Calculated properties

With HSE06 on r2SCAN+rVV10 geometries, we obtain for the AbA BcB stacking state of parallel-aligned bilayer H-MoTe2 (under a normal load of 4 GPa, stacking sequence read from the bottom, uppercase = anion) (remark: not checked against measurements) a valence band maximum relative to the vacuum above (at Γ) of -4.855 eV, a share of the valence band maximum on layer 1 from the bottom of 47 %, a share of the valence band maximum on layer 2 from the bottom of 53 %, a conduction band minimum relative to the vacuum above (at K) of -3.859 eV, a share of the conduction band minimum on layer 1 from the bottom of 100 % and a share of the conduction band minimum on layer 2 from the bottom of 0.00 %.
Calculations on the Cu_Zn-V_O associate in OZn (charge +2, spin 1/2, about Cs symmetry, nucleus: Zn with 4 O at 1.94 to 2.02 Å, 2.89 Å from the atom with the most spin, mean of 2 alike) with DD-PBE0 on HSE06 geometries (remark: the isotropic part lacks core polarization) yield an isotropic ⁶⁷Zn hyperfine coupling a of -1.33 MHz and an axial ⁶⁷Zn hyperfine coupling b (A∥ = a + 2b) of -0.17 MHz.
Calculations on an O atom (bonded to 1 In and 2 Ga at 1.84 to 2.31 Å) in amorphous multicomponent oxide with In, Ga and Zn cations in a mole ratio of 2:1:1 (defect-free, melt-quenched sample 5) with LAK on r2SCAN geometries (remark: such values missed their lab check; a learned potential made the glass) yield a quadrupole coupling C_Q of ¹⁷O of 3.94 MHz.
Calculations on a V_O center in sinoite (N2OSi2) (charge -1, spin 1/2, about C1 symmetry, nucleus: N with 3 Si at 1.71 to 1.83 Å, 3.52 Å from the atom with the most spin) with HSE06 hybrid DFT yield a net p spin on the atom (in its PAW sphere) of 0.017 electrons.
Calculations on CoH(PF3)(a) → Co(PF3)(a) + H(a) on the Si-terminated (111) face of CoSi2 with harmonic transition-state theory on rev-vdW-DF2 (remark: this method missed its lab check on barriers) yield a log10 of the forward rate constant in s⁻¹ (200 °C) of 11.8, a log10 of the forward rate constant in s⁻¹ (300 °C) of 12.1, a log10 of the forward rate constant in s⁻¹ (400 °C) of 12.3 and a log10 of the backward rate constant in s⁻¹ (300 °C, per site at unit coverages) of 10.8.
Calculations on the process e⁻ + MoCl2(CO)2 → MoCl2(CO)⁻ + CO (DEA, gas phase) with CCSD(T)//ωB97X-D3(BJ) (remark: not checked against measurements) yield a thermochemical threshold energy at 0 K of -0.86 eV.
Calculations on a B_i center in baddeleyite-type HfO2 (charge +2, spin 1/2, about C1 symmetry, nucleus: O with 1 B at 1.44 Å and 3 Hf at 2.20 to 2.31 Å, 1.44 Å from the atom with the most spin) with r2SCAN on HSE06 geometries (remark: this charge is never the stable one; the sign means little, as η is near 1) yield a quadrupole coupling eQVzz/h of ¹⁷O of -3.57 MHz.
With ωB97M-V//ωB97X-D3(BJ), we obtain for electron-impact ion-pair formation from gas-phase SnF(NH2)2 giving Sn(NH2)2⁺ and F⁻ (remark: not checked against measurements) a thermochemical threshold energy at 0 K of 8.29 eV.
Calculations on the reaction O-H* + MoO2Cl2 → O-MoO2Cl* + HCl at a full inhibitor layer of methanethiol (bound by MeSH + OH* → CH3S* + H2O; 4.5 per nm²) on amorphous Al2O3 with 7.2 OH per nm² (1.11 nm² cell, gas at 10 Pa) with transition-state theory on HSE06-D3(BJ)//r2SCAN+rVV10 (remark: not checked against measurements; one patch of a glass that a learned potential made; the slab has a lower form; with estimated vibrations) yield a log10 of the net rate per site in s⁻¹, ignoring competing reactions (250 °C) of -3.5, a log10 of the net rate per site in s⁻¹, ignoring competing reactions (400 °C) of -2.7 and a log10 of the net rate per site in s⁻¹, ignoring competing reactions (550 °C) of -2.2.
With harmonic transition-state theory on r2SCAN+rVV10//rev-vdW-DF2, we obtain for the reaction Ir(acac)3* + O* → Ir(acac)2* + CH3C(O)2CHC(CH3)O* on Ir(111) (acac: acetylacetonate) (remark: the same calculation in rev-vdW-DF2 missed its lab check on barriers; the path may rise further; the barrier may be far too high, as the path may not begin at the reactant's lowest pose; only an estimate, as no saddle converged) a log10 of the forward rate constant in s⁻¹ (200 °C, per site at unit coverages) of -9.0, a log10 of the forward rate constant in s⁻¹ (300 °C, per site at unit coverages) of -5.1, a log10 of the forward rate constant in s⁻¹ (400 °C, per site at unit coverages) of -2.4 and a log10 of the backward rate constant in s⁻¹ (300 °C, per site at unit coverages) of -13.5.
With HSE06 on r2SCAN+rVV10 geometries, we obtain for monolayer α-In2Se3 (tetrahedral side down) atop monolayer α-In2Se3 (tetrahedral side up) in the AcBbA BcCaB arrangement (strain: +4% biaxial, stacking order: bottom → top, anions: uppercase) (remark: not checked against measurements) a calculated band gap of 1.08 eV.
Calculations on interstitial O in amorphous In-Ga oxide (In:Ga = 2:1) (mean over sites) with r2SCAN meta-GGA (remark: a learned potential made the glass; not checked against measurements, and a related check on crystals missed) yield a transition level above valence band (0/-2) of 0.79 eV.
With RPBE on r2SCAN+rVV10 geometries, we obtain for Al/1H-MoSe2 free-standing monolayer with a four-Se vacancy cluster made of two adjacent empty columns (one Al atom) (remark: not checked against measurements; leaving the opening costs more) a barrier to pass through the sheet from its deepest site of 0.20 eV.
With CCSD(T)//ωB97X-D3(BJ), we obtain for ZnCl(O2CH)(g) dissociating to ZnCl(g) and O2CH(g) (remark: not checked against measurements) a bond dissociation energy at 0 K of 4.74 eV.
Calculations on an H atom (of a hydroxyl; nearest O at 0.979 and 2.30 Å; its O has Zn at 2.00 Å (which has 4 O), In at 2.28 Å (5 O), In at 2.42 Å (3 O)) at interstitial H (charge -1; as a hydroxyl; nearest metals Zn at 2.5 Å, Zn at 2.6 Å, In at 2.7 Å, In at 2.8 Å and Zn at 2.9 Å) in amorphous multicomponent oxide with In, Ga and Zn cations in a mole ratio of 1:1:4 with r2SCAN meta-GGA (remark: such values missed their lab check, which had only other elements; a learned potential made the glass; it may ionize in a larger cell; metals trap two of the electrons, and in HSE06 such forms are almost never as stable as charge +1) yield a quadrupole coupling C_Q of ²H of 0.262 MHz and a field-gradient asymmetry η of 0.00.
With HSE06 ΔSCF on r2SCAN+rVV10 geometries, we obtain for a C atom (in C8H21HfO4; bonded to 2 H, O and C; C-O 1.42 Å, C-C 1.51 Å; one of 3 alike) of reacted Hf(OEt)4 (turned into C8H21HfO4 (with H from the slab, on O)) on α-cristobalite SiO2(101) with 4.9 Q³ silanols/nm² (coverage = 0.61/nm2) (remark: not checked against measurements; other products may be lower) a core-level C 1s binding-energy shift (relative to C bonded to 2 H, O and C in gaseous Hf(OEt)4) of -0.47 eV.
With LDA on r2SCAN+rVV10 geometries, we obtain for a freestanding (0001)-oriented film of wurtzite GaN (P63mc, 3 cation layers thick) (2×2 surface unit cell, area 35 Å², 3 F⁻ added to the positively charged face and an equal number of H⁺ to the negatively charged face) (remark: not checked against measurements; rough, as the bare film leaves this phase) an energy change from the bare film (per pair of charges put on the faces, taking up HF, negative if favorable) of -2.558 eV.
Calculations on randomly placed interstitial C atoms in NiSi (Pnma) (12.0 per 100 lattice sites, begun on the site that a learned potential chose, atoms at rest, averaged over directions) with LDA + Kubo-Greenwood on PBEsol geometries (remark: not checked against measurements; the interstitials may not be on their most stable site; another site could change it twofold or more; the lattice partly rebuilt itself on relaxing; a cell changed shape, which a film might not allow) yield a residual resistivity of 197 μΩ cm and a residual resistivity per defect concentration of 16 μΩ cm per % of sites.
With B2GP-PLYP-D3(BJ)//ωB97X-D3(BJ), we obtain for the gas-phase DEA reaction YCl2I + e⁻ → YClI + Cl⁻ (remark: not checked against measurements) a thermochemical threshold energy at 0 K of 1.71 eV.
With r2SCAN+rVV10, we obtain for one Au atom on a free-standing pristine PtS2 monolayer with the octahedral 1T structure (at the first-order saddle point of the penetration path) a distance from the sheet's mid-plane of 1.63 Å, a Bader charge of Au of 0.15 e, a Hirshfeld moment of Au of 0.06 μB, a net spin moment of 1 μB, a shortest Au-S distance of 2.28 Å and a shortest Au-Pt distance of 2.55 Å.
With r2SCAN on r2SCAN+rVV10 geometries, we obtain for a Si atom (in ClH7HfN3Si; bonded to 2 H, 2 N and Cl) of the adsorbed product of the step Hf-N-H* + SiH2Cl2 → Hf-N-SiH2Cl* + HCl (earlier: HfCl4 binds at N-H and loses Cl as HCl, then NH3 replaces the grafted group's Cl with NH2, releasing HCl (three times)) on β-Si3N4(0001) termination carrying 6.0 NH2 + 6.0 NH per nm² (coverage = 0.67/nm2) (remark: the product may have lower forms) a Bader charge of Si (ground state) of 2.82 e, a Bader charge of Si (with the core hole, counting its charge) of 2.25 e and an adsorbate's gain of Bader electrons with the core hole (which overstates the charge transfer) of 0.16.
Calculations on the Be + Ni system (two neutral atoms in free space) (lowest electronic state found, head-on collision, vs. center-of-mass energy) with scalar-relativistic MP2 (remark: not checked against measurements) yield a distance of closest approach (at 30 eV) of 0.857 Å, a distance of closest approach (at 100 eV) of 0.653 Å, a distance of closest approach (at 300 eV) of 0.4662 Å, a distance of closest approach (at 1000 eV) of 0.2916 Å and a distance of closest approach (at 3000 eV) of 0.177 Å.
With HSE06 ΔSCF on r2SCAN geometries, we obtain for a Ga atom (with a share of the trapped electrons; neighbours O at 1.88, 1.97 and 2.02 Å; H at 1.71 Å; nearest metal In at 2.59 Å; 1.71 Å from the defect) at an O vacancy holding one H (charge -1; as H on metal; the missing O was bonded to 3 Ga; nearest metals Ga at 1.8 Å, Ga at 1.9 Å, Ga at 2.2 Å, Ga at 3.3 Å and Ga at 3.9 Å) in amorphous In-Ga oxide (In:Ga = 1:5) (remark: not checked against measurements; a learned potential made the glass; metals trap two of the electrons, and in HSE06 such forms are almost never as stable as charge +1; without the cell's charged background, about 0.2 eV higher per unit of positive charge) a core-level Ga 2p binding-energy shift (relative to its element's mean in the defect-free film) of -0.51 eV.
Calculations on the gas-phase reaction TaF4(OiPr) → TaHF4 + Me2CO with r2SCAN-D4//PBE0-D3(BJ) (remark: not checked against measurements) yield a reaction enthalpy at 298 K of 218.7 kJ/mol.